First-principles data

Q: What does r²SCAN give for Sc4O5 (I4/m, tetragonal)?
A: The shear modulus is 104 GPa and the Young's modulus is 259 GPa.

Task: estimate the GGA-PBEsol result for HfWN3 (R-3, rhombohedral).
Answer: density 11.62 g/cm³, energy above competing phases 235 meV/atom and states at Fermi level 0.50 per eV per atom

Task: estimate the G0W0 from r2SCAN result for rhombohedral BaTiO3 (R3m).
Answer: complexity factor of the holes by G0W0 3.7, hole mass by G0W0, in the lightest direction 2.00 mₑ, hole mass by G0W0, in the heaviest direction 2.07 mₑ, assured complexity factor of the holes by G0W0 2.7 and assured density-of-states mass of the holes by G0W0 3.64 mₑ

Q: What does r²SCAN give for Pt6AsTe3 (R3m)?
A: The volume is 20.6 Å³ per atom.